Crystal  Space group  System  Functional  Remark  Result
NbO₂I  -  bromine-on-iodine substitution in a sheet, 12.5% Br doping  DFT (PBEsol)  doubtful  ionisation energy 5.79 eV
Y₂PdCuAl₄  Amm2, No. 38  (010) face, d_slab = 10.6 Å  optPBE-vdW  doubtful: it includes the strain energy of another functional's geometry  surface energy per unit area 1.48 J/m²